{"formula": "Sc3AuIn2", "sg": "P4/mmm", "case": "Zn substituting for In, 1 in 8", "xc": "DFT (PBEsol)", "substitution energy [eV]": 0.29}
{"formula": "Ta5W3", "sg": "#123", "case": "Sc-on-Ta substitution (site 3 of 3), 1 in 20", "xc": "BEEF-vdW", "substitution energy [eV]": 1.21}
{"formula": "LaCu2Sb2", "sg": "Cmme", "case": "Pb substituting for Sb (4-fold site), 1 in 12", "xc": "DFT (PBEsol)", "substitution energy [eV]": 0.41}
{"formula": "β-bismuth tetratitanate", "case": "In-on-Ti substitution (site 2 of 2), 1 in 8", "xc": "MS-PBEl", "remark": "doubtful: it includes the strain energy of another functional's geometry", "substitution energy [eV]": 6.95}
{"formula": "chalcopyrite cadmium germanium diarsenide", "case": "Y-on-Cd substitution, 1 in 10", "xc": "TM", "remark": "doubtful: it includes the strain energy of another functional's geometry", "substitution energy [eV]": -0.77}
{"formula": "NbW4CN4", "sg": "#156", "case": "B-on-N substitution (site 2 of 4), 1 in 16", "xc": "DFT-LDA", "remark": "doubtful: it includes the strain energy of another functional's geometry", "substitution energy [eV]": -0.71}
{"formula": "Bi3SbSe3", "sg": "#11", "case": "Ge-on-Bi substitution (next to 1 Sb and 5 Se), 1 in 12", "xc": "vdW-DF2", "remark": "doubtful: it includes the strain energy of another functional's geometry", "substitution energy [eV]": 0.67}
{"formula": "YAlGe", "sg": "#139", "case": "Cd-on-Al substitution, 1 in 10", "xc": "r²SCAN+rVV10", "substitution energy [eV]": 0.28}
{"formula": "A15 trimolybdenum silicide", "case": "Ni-on-Si substitution, 1 in 8", "xc": "r2SCAN meta-GGA", "substitution energy [eV]": 1.16}
{"formula": "MgPt2In", "sg": "#123", "case": "Hg-on-In substitution, 1 in 8", "xc": "PET-OMat-S (machine-learned potential)", "substitution energy [eV]": 0.71}
{"formula": "Ca2Ru3O8", "sg": "#1", "case": "Sb-on-Ru substitution (site 2 of 3), 1 in 6", "xc": "DFT (PBEsol)", "remark": "doubtful", "substitution energy [eV]": -1.80}
{"formula": "Y2Rh3Ge", "sg": "#166", "case": "La-on-Y substitution, 1 in 8", "xc": "DFT-LDA", "remark": "doubtful: it includes the strain energy of another functional's geometry", "substitution energy [eV]": 0.34}
{"formula": "Sc4Ga3Ge", "sg": "#25", "case": "Li-on-Ga substitution (site 1 of 3), 1 in 12", "xc": "DFT (PBEsol)", "substitution energy [eV]": 2.03}
{"formula": "Chevrel-phase Mo3Se4", "case": "B-on-Se substitution (3-fold site), 1 in 16", "xc": "HSE06 hybrid DFT", "remark": "doubtful: it includes the strain energy of another functional's geometry", "substitution energy [eV]": 3.37}
{"formula": "CaZnGe", "sg": "#194", "case": "Al-on-Zn substitution, 1 in 8", "xc": "DFT (PBEsol)", "substitution energy [eV]": 0.36}
{"formula": "ordered AgInSe1.5Te0.5", "sg": "#5", "case": "P-on-Te substitution, 1 in 4", "xc": "r²SCAN+rVV10", "substitution energy [eV]": 1.21}
{"formula": "D019 Ti3In", "case": "Mn-on-Ti substitution, 1 in 18", "xc": "DFT (PBEsol)", "substitution energy [eV]": 0.76}
{"formula": "TiNi2Si6", "sg": "#164", "case": "Sc-on-Ti substitution, 1 in 4", "xc": "DFT (PBEsol)", "substitution energy [eV]": -0.25}
{"formula": "copper zinc silicon selenide", "sg": "#31", "case": "Bi-on-Si substitution, 1 in 4", "xc": "r²SCAN+rVV10", "substitution energy [eV]": 1.61}
{"formula": "wurtz-stannite MgCu2SiS4", "case": "Te-on-Mg substitution, 1 in 4", "xc": "DFT (PBEsol)", "substitution energy [eV]": 4.38}
{"formula": "sodium yttrium diphosphate", "sg": "#4", "case": "Zn-on-Na substitution, 1 in 4", "xc": "HSE06 hybrid DFT", "substitution energy [eV]": 3.90}
{"formula": "Ti2Ag", "sg": "#139", "case": "Sb-on-Ag substitution, 1 in 9", "xc": "r2SCAN meta-GGA", "substitution energy [eV]": -0.71}
{"formula": "Ag2HgGeTe4", "sg": "#82", "case": "Pt-on-Ag substitution (site 1 of 2), 1 in 8", "xc": "AM05", "substitution energy [eV]": 0.36}
{"formula": "Pt2Si", "sg": "P31m", "case": "Ir substituting for Pt (11-fold site), 1 in 18", "xc": "r2SCAN meta-GGA", "substitution energy [eV]": 0.61}